First-principles data

LDA predicts that GeSSe (P3m1) (remark: without LO-TO splitting) has a highest-frequency Γ mode without LO–TO splitting of 369 1/cm.

PBE gives LaSc6AlN8 (Pmm2) an atomic volume of 12.1 Å³/atom.